First-principles data

At the DFT-r2SCAN level, Se4SiY5 in I4/m shows a spectral width of the hyperbolic regime of 0.00 eV and a mean imaginary dielectric constant ε₂ due to interband transitions at wavelengths of 800 to 2500 nm of 4.6.
At the DFT-r2SCAN level, CaGaSn in P3m1 shows a spectral width of the hyperbolic regime of 0.13 eV and a mean imaginary dielectric constant ε₂ due to interband transitions at wavelengths of 800 to 2500 nm of 6.9.
According to DFT-r2SCAN, Al3Ca3Ge2Zn in P-62m has a spectral width of the hyperbolic regime of 0.00 eV and a mean imaginary dielectric constant ε₂ due to interband transitions at wavelengths of 800 to 2500 nm of 24.
According to DFT-r2SCAN, CuGa2Zr6 in P-62m has a spectral width of the hyperbolic regime of 0.00 eV and a mean imaginary dielectric constant ε₂ due to interband transitions at wavelengths of 800 to 2500 nm of 27.
According to DFT-r2SCAN, Ni2ZnSi in P4/mmm has a spectral width of the hyperbolic regime of 0.00 eV and a mean imaginary dielectric constant ε₂ due to interband transitions at wavelengths of 800 to 2500 nm of 25.
At the DFT-r2SCAN level, CaPt2Al in Pmmn shows a spectral width of the hyperbolic regime of 0.22 eV and a mean imaginary dielectric constant ε₂ due to interband transitions at wavelengths of 800 to 2500 nm of 26.
According to DFT-r2SCAN, Ba3Ni2Zn4 in C2/m has a spectral width of the hyperbolic regime of 0.00 eV and a mean imaginary dielectric constant ε₂ due to interband transitions at wavelengths of 800 to 2500 nm of 34.
According to DFT-r2SCAN, Sc2Ir2GaAl3 in Cm has a spectral width of the hyperbolic regime of 0.00 eV and a mean imaginary dielectric constant ε₂ due to interband transitions at wavelengths of 800 to 2500 nm of 33.
At the DFT-r2SCAN level, Cu3LaPd2 in P6/mmm shows a spectral width of the hyperbolic regime of 0.00 eV and a mean imaginary dielectric constant ε₂ due to interband transitions at wavelengths of 800 to 2500 nm of 57.
At the DFT-r2SCAN level, Ba2GaPt4Zn3 in P-4m2 shows a spectral width of the hyperbolic regime of 0.00 eV and a mean imaginary dielectric constant ε₂ due to interband transitions at wavelengths of 800 to 2500 nm of 31.
At the DFT-r2SCAN level, Sc2NiIrGa4 in Amm2 shows a spectral width of the hyperbolic regime of 0.00 eV and a mean imaginary dielectric constant ε₂ due to interband transitions at wavelengths of 800 to 2500 nm of 29.
According to DFT-r2SCAN, B2CCo2Sc in I4/mmm has a spectral width of the hyperbolic regime of 0.00 eV and a mean imaginary dielectric constant ε₂ due to interband transitions at wavelengths of 800 to 2500 nm of 36.